{"formula": "tetragonal BCl", "sg": "P4_2/nmc", "case": "at 2 GPa", "xc": "r2SCAN+D3(BJ)", "theoretical direct gap Eg,dir [eV]": 3.292}
{"formula": "trigonal GaAl3As2Sb2", "sg": "P3m1", "case": "+3.38% shear strain between [0001] and [11-20]", "xc": "MS1", "remark": "doubtful: the cell may not be fully relaxed", "strain energy per atom [meV per atom]": 2.855, "shear stress component [GPa]": 0.962}
{"formula": "LaCuAl6", "sg": "P4/mmm", "xc": "PET-OMAD-S (machine-learned potential)", "volume per atom [Å³/atom]": 18.7}
{"formula": "tetragonal ZrAgGa2", "sg": "P4/mmm", "xc": "DFT-LDA", "electronic density of states near the Fermi level (within about 0.2 eV) [states/eV per atom]": 0.366}